Computed values

tetragonal AlBaLaO₆Ti (P4bm) | DFT (PBEsol) | bulk modulus K 187 GPa
triclinic F₁₉H₂₀Mg₅O₂₁ScZn₁₄ (P1) | r2SCAN meta-GGA | bulk modulus K 105 GPa
orthorhombic HfSTe₄Y₂ (Pnma) | r2SCAN+rVV10 | bulk modulus K 59 GPa
monoclinic Ag₄Sb₂SnTe₈Y (C2/m) | r2SCAN meta-GGA | bulk modulus K 53 GPa
triclinic Ba₉O₃₀Sn₁₁ (P1) | r2SCAN meta-GGA | bulk modulus K 153 GPa
orthorhombic AsGaRh₂ (Pmn2₁) | r2SCAN+rVV10 | bulk modulus K 175 GPa
LiCuO2 (P21/c) | r2SCAN+U+rVV10 | bulk modulus K 97 GPa
tetragonal IPd₅Zn (P4/mmm) | DFT (PBEsol) | bulk modulus K 128 GPa
monoclinic AgCu₂S₂TaTe₂ (P2) | r2SCAN meta-GGA | bulk modulus K 33 GPa
W16Mo15Ru (Immm) | r2SCAN meta-GGA | bulk modulus K 297 GPa
tetragonal Au₂Ta₂W₃ (I4/mmm) | DFT (PBEsol) | bulk modulus K 258 GPa
monoclinic O₁₄Sb₅Y (P2₁) | r2SCAN meta-GGA | bulk modulus K 149 GPa
tetragonal Ag₂CuS₄Sb (I4̄2m) | r2SCAN meta-GGA | bulk modulus K 61 GPa
triclinic B₈Br₂IIr₆Pt₂ (P1̄) | DFT (PBEsol) | bulk modulus K 45 GPa
trigonal Cd₂PbS₃ (P3̄m1) | r2SCAN+rVV10 | bulk modulus K 77 GPa
rhombohedral BiK₂NbO₆ (R3) | r2SCAN meta-GGA | bulk modulus K 70 GPa
SrCu9Al4 (I4/mcm) | r2SCAN meta-GGA | bulk modulus K 112 GPa
cubic AlOs₂Ta (Fm3̄m) | r2SCAN+rVV10 | bulk modulus K 297 GPa
monoclinic Au₃Sb₄Sm₂Y (Cc) | r2SCAN meta-GGA | bulk modulus K 85 GPa
tetragonal Au₃NiPb₄Sc₄ (I4̄2m) | r2SCAN meta-GGA | bulk modulus K 90 GPa
monoclinic O₃₂Sr₂₃ZnZr₄ (Cm) | r2SCAN meta-GGA | bulk modulus K 89 GPa
triclinic Hf₅Mg₂O₁₂ (P1) | r2SCAN meta-GGA | bulk modulus K 195 GPa
ThSi (Cmcm) | r2SCAN+rVV10 | bulk modulus K 98 GPa
monoclinic potassium ditungstate (P2₁/c) | r2SCAN meta-GGA | bulk modulus K 60 GPa